Simulation summary

When WNa₅SbSe₈ (P-4) (element: Na, temperature: 600, vacancies: 2) is calculated with PET-MAD corrected by r²SCAN+rVV10, by classical dynamics, the log10 of Na's tracer diffusion coefficient (or its upper limit) at 600 K with 2% of its sites empty, in dynamics under a potential corrected by DFT is -4.96 cm²/s, the log ionic conductivity of Na (or its upper limit) at 600 K with 2% of its sites empty is -0.17 log₁₀ of S/cm and the activation energy of Na's diffusion with 2% of its sites empty, in dynamics under a potential corrected by DFT is 0.14 eV. When Na3TaSe4 (I-43m) (element: Na, temperature: 600, vacancies: 2) is calculated with PET-MAD corrected by r²SCAN+rVV10, by classical dynamics, the log10 of Na's tracer diffusion coefficient (or its upper limit) at 600 K with 2% of its sites empty, in dynamics under a potential corrected by DFT is -5.62 cm²/s and the log ionic conductivity of Na (or its upper limit) at 600 K with 2% of its sites empty is -0.51 log₁₀ of S/cm. When WVNa₅Se₈ (C2) (element: Na, temperature: 600, vacancies: 2) is calculated with PET-MAD corrected by r²SCAN+rVV10, by classical dynamics, the log10 of Na's tracer diffusion coefficient (or its upper limit) at 600 K with 2% of its sites empty, in dynamics under a potential corrected by DFT is -4.88 cm²/s, the log ionic conductivity of Na (or its upper limit) at 600 K with 2% of its sites empty is -0.02 log₁₀ of S/cm and the activation energy of Na's diffusion with 2% of its sites empty, in dynamics under a potential corrected by DFT is 0.12 eV. When WNa₅SbSe₂S₆ (I-4) (element: Na, temperature: 600, vacancies: 2) is calculated with PET-MAD corrected by r²SCAN, by classical dynamics, the log10 of Na's tracer diffusion coefficient (or its upper limit) at 600 K with 2% of its sites empty, in dynamics under a potential corrected by DFT is -4.72 cm²/s, the log ionic conductivity of Na (or its upper limit) at 600 K with 2% of its sites empty is 0.27 log₁₀ of S/cm and the activation energy of Na's diffusion with 2% of its sites empty, in dynamics under a potential corrected by DFT is 0.13 eV.